Calculated properties

| formula | system | method | remark | result |
|---|---|---|---|---|
| alpha-quartz GeO2 | phosphorus incorporated on the germanium sublattice adjacent to yttrium incorporated on the germanium sublattice, q = 0 | r²SCAN | - | Bader charge of O (one atom 0.8 Å from the defect's centre) -1.51 e; Bader charge of O (one atom 2.1 Å from the defect's centre) -1.45 e; Bader charge of O (one atom 2.7 Å from the defect's centre, the lower in value of 2 sorts there) -1.44 e; Bader charge of O (one atom 2.7 Å from the defect's centre, the higher in value of 2 sorts there) -1.31 e; Bader charge of O (one atom 2.8 Å from the defect's centre) -1.26 e; Bader charge of O (one atom 2.9 Å from the defect's centre) -1.29 e |
| In-Ga-Zn oxide (amorphous, 3:2:1 metal atomic ratio) | O atom (bonded to 1 In and 2 Ga at 1.85 to 2.07 Å), no defects, quench #5 | r²SCAN | such values missed their lab check; a learned potential made the glass | quadrupole coupling C_Q of ¹⁷O 5.26 MHz; field-gradient asymmetry η 0.44 |
| Co replacing Al at the θ-CuAl2(001)/WC-type TaN(0001) coincidence interface (Al-terminated CuAl2, N-terminated TaN) | solute coverage 1 atom per 1.08 nm², 3:15 coincidence cell, 15° rotation, TaN strained 0.1% and -3.7% | PBEsol | not checked against measurements; an idealized interface, with no sites tried inside the TaN | segregation energy from a substitutional site in bulk CuAl2 (negative if bound) (most stable site) -1.27 eV |
| unterminated 4H-SiC(11-20) surface | surface Si atom (bonded to 3 C, and to Cl of the adsorbate; 0.2 Å below the adsorbate-free surface's top heavy atom; one of 2 alike) beside reacted SiCl4 (split into Cl3Si (on C and Si) and Cl (on Si)), adsorbed at an areal density of 0.93/nm² | HSE06 ΔSCF on r²SCAN+rVV10 geometries | its lab check passed, but had no case like this; other products may be lower | core-level Si 2p3/2 binding energy (from the vacuum level of the adsorbate-free surface, calibrated to one measured line) 105.93 eV; core-level Si 2p3/2 binding-energy shift (relative to the substrate's own line) 0.37 eV |
| RhF6(a) → RhF5(a) + F(a) on the Rh(111) surface with a preadsorbed boron density of 23.8 atoms/nm² | 1.01 nm² surface supercell | RPBE//rev-vdW-DF2 | the surface itself rearranges; the layer rearranges into a lower form than its reference; an adsorbed state may be short-lived; the layer has a lower arrangement that the search missed; counts from the reactant's rearranged layer; the top lies below the separated reactants or products | activation barrier from the adsorbed reactant -0.08 eV |
| InP | rhenium incorporated on the indium sublattice, μ_tot(q = +1) = 1 μB, μ_tot(q = 0) = 0 μB | DD-r²SCAN | - | transition level above valence band (+1/0) 0.60 eV; transition level below conduction band (+1/0) 0.87 eV |
| anatase TiO2 (I41/amd) doped with Zr on 3.12% of the Ti sites (9.1×10²⁰ cm⁻³) | periodic dopants in the neutral charge state, lattice vectors of the r2SCAN-relaxed undoped host, spin-orbit effects omitted | TASK on r²SCAN geometries | not checked against measurements | dopant scattering potential for electrons (rms matrix element times cell volume, between states 0.66 Å⁻¹ apart and 0.12 eV from the band edge) 38 eV Å³ |
| bare Mo(110) | loss peak (mostly the antisymmetric deformation of CH3 bonded to three Mo) in the infrared difference spectrum (after less before, reacting groups only, field normal to the surface, 20 cm-1 line width) of the step Me* + H* → CH4 (earlier: CH4 dissociates at a bond to H), 1.1 nm² cell | r²SCAN+rVV10 | not checked against measurements; the product may have lower forms | infrared intensity lost (per cell, as that of one line of the same height) 2.3 km/mol |
| amorphous gallium zinc oxide with an atomic Ga:Zn ratio of 1:5 | Zn atom (bonded to 4 O; 3.07 Å from the defect) at interstitial H (charge -1; as a hydroxyl; nearest metals Ga at 2.2 Å, Ga at 2.5 Å, Zn at 2.6 Å, Zn at 2.6 Å and Zn at 2.9 Å) | r²SCAN | such values missed their lab check; a learned potential made the glass; it may ionize in a larger cell; metals trap two of the electrons, and in HSE06 such forms are almost never as stable as charge +1 | quadrupole coupling C_Q of ⁶⁷Zn 33.3 MHz; field-gradient asymmetry η 0.37 |
| In-Ga-Zn oxide (amorphous, 2:1:2 metal atomic ratio) | O atom (bonded to 1 In and 3 Zn; 3.00 Å from the defect) at an O vacancy holding one H (charge -1; as H on metal; the missing O was bonded to 2 In and 2 Zn; nearest metals In at 2.0 Å, Zn at 2.0 Å, In at 2.1 Å, Zn at 2.3 Å and Ga at 3.4 Å) | HSE06 on r²SCAN geometries | such values missed their lab check; a learned potential made the glass; it may ionize in a larger cell; metals trap two of the electrons, and in HSE06 such forms are almost never as stable as charge +1 | quadrupole coupling C_Q of ¹⁷O 1.30 MHz |
| SiH2I2 adsorbed on H-terminated Si(110), with one H on each top Si atom | molecularly adsorbed at 0.80 per nm² | r²SCAN+rVV10 | - | deformation energy of the surface 0.00 eV; deformation energy of the adsorbate 0.00 eV; interaction energy of the deformed adsorbate and surface -0.36 eV; nonlocal dispersion term of the adsorption energy -0.26 eV; zero-point energy change on adsorption 0.01 eV; highest harmonic wavenumber of the adsorbate 2259 cm-1 |
| reaction MoO2Cl2(OH2)(g) + e⁻ → MoOCl2(OH2)⁺(g) + O(g) + 2e⁻ | - | CCSD(T)//ωB97X-D3(BJ) | not checked against measurements; some of this molecule's thresholds have a large triples correction | thermochemical threshold energy at 0 K 13.78 eV |